| Crystal | Space group | System | Theory | V/N [Å3/atom] |
|---|---|---|---|---|
| Nd<sub>2</sub>VCrO<sub>6</sub> | P4/mmm | - | PET-OMat-S (machine-learned potential) | 12.0 |
| O3-sodium chromium oxide | R-3m | P = 5 GPa | MACE-MPA-0 (machine-learned potential) | 10.5 |